CoBaTeO6 in C2
functional: r2SCAN+U
per-axis rms displacement of Ba atoms from equilibrium at 0 K: 0.038 Å
per-axis rms displacement of Co atoms from equilibrium at 0 K: 0.036 Å
per-axis rms displacement of Te atoms from equilibrium at 0 K: 0.030 Å
per-axis rms displacement of O atoms from equilibrium at 0 K: 0.056 Å

gallium nitride covered by amorphous Al0.6Sr0.4O1.3
functional: r2SCAN with hybrid band edges
remark: a learned potential made the glass; this method missed its lab check
valence-band offset ΔE_v (hole barrier): 1.254 eV

NaCl-type neptunium nitride
functional: r²SCAN
electronic DOS at the Fermi energy: 0.61 per eV per atom

PuAuBaS3 in Cmcm, gold-197 Mössbauer spectra
functional: r²SCAN
quadrupolar splitting for Au: -1.78 mm/s
principal EFG component V_zz at the Au site: -15.6 ×10²¹ V/m²
asymmetry parameter η of the Au EFG tensor: 0.68

Zn2Au2AgSc in P-3m1, gold-197 Mössbauer spectra
functional: r²SCAN
quadrupolar splitting for Au: 2.01 mm/s
principal EFG component V_zz at the Au site: 19.0 ×10²¹ V/m²
asymmetry parameter η of the Au EFG tensor: 0.00

Cmce BaB2Se6(001) with a R3c bismuth ferrite (11-20) overlayer
functional: r2SCAN+rVV10
ideal work of separation: 0.54 J/m²
interface dipole: -1.12 eV

cubic hafnium pyrovanadate in Pa-3, Nb dopant on a Hf site, in the growth limit that most favours this defect
functional: r2SCAN with HSE06 band edges
remark: further charges may be stable
defect formation energy at mid-gap: -0.91 eV

Al2AsP in I-42d
functional: r²SCAN
remark: signs depend on the cell's orientation
r41^el: 1.40 pm/V
r63^el: 1.40 pm/V

Sr6Mg23 in Fm-3m
functional: r²SCAN
N(E_F): 0.55 per eV per atom
unrenormalized Sommerfeld coefficient γ_0: 37.1 mJ/(mol K²)

IrKP in P4/nmm, iridium-193 Mössbauer spectra
functional: r2SCAN+rVV10
quadrupolar splitting for Ir: 1.35 mm/s
principal EFG component V_zz at the Ir site: 8.77 ×10²¹ V/m²
asymmetry parameter η of the Ir EFG tensor: 0.00

La3Pt2ZnIn3 in P-62m
functional: r²SCAN
principal EFG component V_zz at the Pt site: 39.2 ×10²¹ V/m²
asymmetry parameter η of the Pt EFG tensor: 0.00

Sc4Te5S in C2/m, n-type carriers
functional: r2SCAN with spin–orbit coupling
remark: The undoped crystal's own electrons and holes change the coefficient by 10 μV/K or more up to 10²⁰ per cm³ at 300 K, up to 10²¹ at 600 K and up to 10²¹ at 900 K, and the second set's often at heavier doping and lower temperature too. Those values, of which some even have their sign reversed, hang on the overlap, and on giving electrons and holes the same relaxation time. r2SCAN can close a real gap
Seebeck coefficient at 600 K and a carrier concentration of 1e+18 cm⁻³: 4 μV/K
Seebeck coefficient at 600 K and a carrier concentration of 1e+19 cm⁻³: 4 μV/K
Seebeck coefficient at 600 K and a carrier concentration of 1e+20 cm⁻³: 0 μV/K